Calculated properties

r2SCAN+U gives WVO4 in P-1, #2 an electron mass (at 9° from c) of 1.1 m_e, an electron mass (at 9° from the normal to the bc plane) of 3.2 m_e and an electron mass (normal to the ac plane) of 31 m_e.
r2SCAN+rVV10 predicts that Cs4PrAc3S8 in R-3m has an electron mass (in the ab plane) of 0.59 m_e and an electron mass (along c) of 0.65 m_e.
r2SCAN+rVV10 predicts that OsBr6Cl2 in P21/c, #14 has an electron mass (at 22° from [101]) of 0.87 m_e, an electron mass (along b) of 5.8 m_e and an electron mass (along [10−1]) of 19 m_e.
r2SCAN+rVV10 predicts that GeSe in R-3m, #166 has an electron mass (in the ab plane) of 0.24 m_e and an electron mass (along c) of 0.43 m_e.
r2SCAN+rVV10 gives Mg3Rb2S4 in Ibam, #72 an electron mass (along a) of 0.29 m_e, an electron mass (along b) of 0.32 m_e and an electron mass (along c) of 0.33 m_e.
r2SCAN+rVV10 predicts that HfPm2Rb2Se6 in C2/m, #12 has an electron mass (along b) of 0.36 m_e, an electron mass (at 20° from the normal to the bc plane) of 0.87 m_e and an electron mass (at 13° from [10−1]) of 1.9 m_e.
r2SCAN+rVV10 predicts that Sn2TlNa2Cl7 in Imm2, #44 has an electron mass (along a) of 0.18 m_e, an electron mass (along c) of 1.2 m_e and an electron mass (along b) of 13 m_e.
r2SCAN+U predicts that Au2NiTlO6 in C2/c, #15 has an electron mass (at 11° from [101]) of 1.6 m_e, an electron mass (along b) of 3.2 m_e and an electron mass (at 26° from c) of 5.7 m_e.
r2SCAN+rVV10 gives BiLiO2 in Ibam, #72 an electron mass (along c) of 0.17 m_e and an electron mass (along a) of 0.30 m_e.
r2SCAN+U gives CsSnMoF6 in Imma an electron mass (along b) of 1.0 m_e, an electron mass (along c) of 1.0 m_e and an electron mass (along a) of 1.2 m_e.
r2SCAN gives Eu2DyNbO6 in I4/m an electron mass (in the ab plane) of 1.6 m_e and an electron mass (along c) of 0.89 m_e.
r2SCAN gives Rh2MnNa2Se6 in C2/m, #12 an electron mass (along b) of 1.7 m_e, an electron mass (at 2° from a) of 2.1 m_e and an electron mass (at 2° from the normal to the ab plane) of 2.5 m_e.
r2SCAN+rVV10 predicts that C6H4F2 in P21/c, #14 has an electron mass (along b) of 3.1 m_e, an electron mass (at 3° from [10−1]) of 8.7 m_e and an electron mass (at 21° from the normal to the bc plane) of 13 m_e.
r2SCAN+rVV10 gives CdSb2 in Pna21, #33 an electron mass (along c) of 0.16 m_e, an electron mass (along b) of 0.17 m_e and an electron mass (along a) of 0.18 m_e.
r2SCAN gives HfBi2CaO6 in R3, #146 an electron mass (in the ab plane) of 0.97 m_e and an electron mass (along c) of 0.71 m_e.
r2SCAN+rVV10 predicts that Pa2TlNa3Te6 in C2/m, #12 has an electron mass (along b) of 5.9 m_e, an electron mass (at 4° from the normal to the ab plane) of 6.8 m_e and an electron mass (at 4° from a) of 32 m_e.
r2SCAN+rVV10 predicts that KNd3Te8 in P21/c has an electron mass (along b) of 0.32 m_e, an electron mass (along c) of 0.35 m_e and an electron mass (normal to the bc plane) of 4.3 m_e.
r2SCAN predicts that Nd2MoO10Se2 in P-1, #2 has an electron mass (at 14° from a) of 4.1 m_e and an electron mass (at 14° from the normal to the ac plane) of 8.4 m_e.
r2SCAN+rVV10 predicts that C18H24K2O8S2 in P-1, #2 has an electron mass (along a) of 1.6 m_e and an electron mass (at 20° from the normal to the ac plane) of 46 m_e.
r2SCAN predicts that SnSr2O2S2 in C2/m, #12 has an electron mass (along b) of 0.43 m_e, an electron mass (at 5° from the normal to the ab plane) of 0.76 m_e and an electron mass (at 5° from a) of 1.8 m_e.
r2SCAN predicts that RhLi2NaF6 in R3, #146 has an electron mass (in the ab plane) of 16 m_e and an electron mass (along c) of 14 m_e.
r2SCAN+rVV10 predicts that C5H8O5Zn in P21/c, #14 has an electron mass (at 28° from the normal to the ab plane) of 15 m_e, an electron mass (along b) of 19 m_e and an electron mass (at 28° from a) of 22 m_e.
r2SCAN predicts that ZnSr2AsN in P21/m, #11 has an electron mass (at 20° from [101]) of 0.63 m_e, an electron mass (along b) of 0.66 m_e and an electron mass (at 7° from [10−1]) of 1.8 m_e.
r2SCAN+rVV10 predicts that NbRbOCl4 in C2, #5 has an electron mass (at 8° from c) of 1.2 m_e, an electron mass (along b) of 5.9 m_e and an electron mass (at 8° from the normal to the bc plane) of 12 m_e.
r2SCAN gives Nb2SnBaO8 in C2/m, #12 an electron mass (along b) of 1.1 m_e, an electron mass (at 13° from the normal to the bc plane) of 9.1 m_e and an electron mass (at 13° from c) of 21 m_e.
r2SCAN+rVV10 gives In6CaTe10 in C2, #5 an electron mass (along b) of 0.44 m_e, an electron mass (at 11° from [101]) of 0.58 m_e and an electron mass (at 23° from c) of 0.99 m_e.
r2SCAN+U gives Mo16GdO44 in P1, #1 an electron mass (along [110]) of 0.83 m_e and an electron mass (along [101]) of 2.7 m_e.
r2SCAN+rVV10 predicts that Ga2TeS2 in Cc has an electron mass (at 12° from the normal to the ab plane) of 0.25 m_e, an electron mass (along b) of 0.32 m_e and an electron mass (at 12° from a) of 0.39 m_e.
r2SCAN+U predicts that Ti13Sr2O22 in C2, #5 has an electron mass (along b) of 4.5 m_e, an electron mass (at 2° from a) of 8.4 m_e and an electron mass (at 2° from the normal to the ab plane) of 26 m_e.
r2SCAN gives K2Np3O14Se2 in P-1, #2 an electron mass (at 2° from [1−1−1]) of 12 m_e.
r2SCAN+rVV10 predicts that C14H10O4Sn in P-1, #2 has an electron mass (at 5° from [110]) of 3.0 m_e, an electron mass (at 5° from [1−10]) of 5.0 m_e and an electron mass (normal to the ab plane) of 39 m_e.
r2SCAN+rVV10 gives Np2LaNa3Te6 in C2/m, #12 an electron mass (along b) of 0.34 m_e, an electron mass (at 8° from the normal to the bc plane) of 0.50 m_e and an electron mass (at 8° from c) of 0.62 m_e.